* C<sub>11</sub>H<sub>13</sub>ClN<sub>2</sub>O in No. 2: rVV10 calculated bandgap energy 2.98 eV
* Co<sub>6</sub>BGa<sub>2</sub> in No. 189, NM calculation: PBEsol unit-cell parameter a 6.415 angstrom, cell parameter along the c axis 2.626 angstrom, density 8.940 g cm⁻³, average nearest-neighbour interatomic distance 2.228 angstrom
* Ti3Au5 in P4/mmm, +0.75% shear strain between [001] and [100]: PET-OMat-S (machine-learned potential) E(ε) − E(0) 0.186 meV atom⁻¹, shear stress 0.464 GPa
* ordered PbGe<sub>0.25</sub>Si<sub>1.75</sub> in No. 156, constrained to the Sn<sub>4</sub>GeSi<sub>7</sub> lattice: optPBE-vdW electronic density of states near the Fermi level (within about 0.4 eV) 0.276 states/eV per atom
* Nb<sub>3</sub>Si<sub>5</sub>C<sub>8</sub> in No. 156: PBEsol cell volume per atom 11.7 Å^3/atom
* Ti<sub>4</sub>Cr<sub>3</sub> in No. 139: PET-OMat-S (machine-learned potential) C44 10.42 GPa, polycrystalline Poisson's ratio ν (Hill average) 0.422, aggregate compressional wave velocity V<sub>P</sub> 5.282 km/s, speed of sound (shear waves, polycrystal) 1.943 km/s, Debye characteristic temperature from elastic data 268.9 K
* orthorhombic potassium niobium oxide, at a pressure of 7.5 GPa: TASK conduction-band effective mass 0.48 m_e
* VHfO<sub>4</sub> in No. 12: HSE06 heat of formation -3.19 eV per atom
* ordered AlI<sub>0.5</sub>Br<sub>0.5</sub> in No. 12, constrained to the Ga<sub>2</sub>IBr lattice: r²SCAN+D3(BJ) conduction-band effective mass 0.58 m_e
* Nb<sub>2</sub>Na<sub>2</sub>Se<sub>3</sub>O in No. 156: HSE06 cell volume per atom 17.6 Å^3/atom
* V2MoS4Se2 in P-6m2: rev-vdW-DF2 heat of formation -0.90 eV per atom
* Ti3MoIr2 in P-3m1: BEEF-vdW electronic density of states near the Fermi level (within about 0.4 eV) 0.377 states/eV per atom
* potassium hexafluorobromate(V) in No. 166: PBEsol cell volume per atom 15.5 Å^3/atom
* fluorite-type PtAl2 in Fm-3m: r2SCAN electronic density of states near the Fermi level (within about 0.2 eV) 0.376 states/eV per atom, ⟨v<sub>F</sub>⟩ 10.41 10⁵ m/s
* MnRbC<sub>3</sub>N<sub>3</sub> in No. 225, constrained to the CsMnC<sub>3</sub>N<sub>3</sub> lattice: PBEsol electronic density of states near the Fermi level (within about 0.4 eV) 0.234 states/eV per atom, spin polarisation in the vicinity of the Fermi level -90.72 %, largest local magnetic moment (spin contribution) 1.440 μB
* AlRhSr<sub>2</sub> in No. 160: PET-OMat-S (machine-learned potential) Voigt–Reuss–Hill shear modulus 13.29 GPa, isotropic Young's modulus in the Voigt–Reuss–Hill (VRH) scheme 34.90 GPa, C11 64.68 GPa, C12 35.44 GPa, C13 11.72 GPa, C33 45.96 GPa